Computed values

| Compound | Space group | Method | Mean atomic volume [Å3/atom] |
|---|---|---|---|
| ordered SrTa0.5Nb0.5O3 | Fm-3m | SevenNet-l3i5 (machine-learned potential) | 14 |